Simulation summary

compound & space group & case & theory & remark & result \\
\hline
Ti$_{3}$Al$_{8}$ & C2/m, No. 12 & - & PBE & - & cell volume per atom 16.1 Å^3/atom \\
Ba2FeNbO6 & P4/mmm & - & r2SCAN & not the ground state & density of states N(E) averaged over approximately E$_{F}$ ± 0.4 eV 0.141 states/eV per atom; degree of spin polarisation around E$_{F}$ -53.80 %; maximum site-projected spin moment 3.990 μ_B \\
In$_{2}$AlGaO$_{6}$ & R3, No. 146 & - & RPBE & doubtful: it includes the strain energy of another functional's geometry & mixing enthalpy with respect to R3c InAlO$_{3}$ and R3c InGaO$_{3}$ 3.062 meV per atom \\
alpha-cristobalite GeO2 & P41212 & neutral H interstitial, 24-atom cell, Ge-rich & PBE+D3 & doubtful: it includes the strain energy of another functional's geometry & energy of formation 1.21 eV \\